Simulation summary

Task: estimate the r2SCAN+rVV10 result for PtTe2 (P-3m1).
Answer: shear modulus G 35 GPa and modulus of elasticity in tension 88 GPa

Task: estimate the r2SCAN+U+rVV10 result for the (001) surface of K<sub>3</sub>Co<sub>5</sub>O<sub>10</sub> (No. 20) (remark: may be polar).
Answer: γ<sub>surf</sub> 1.60 J/m2

Task: estimate the HSE06 result for the neutral point defect V<sub>O</sub> in TlNbO<sub>4</sub> (No. 13) (O-rich).
Answer: formation enthalpy 2.10 eV

Task: estimate the r²SCAN result for Pd<sub>2</sub>SbAs<sub>2</sub>P (No. 29).
Answer: shear modulus G 49 GPa and modulus of elasticity in tension 127 GPa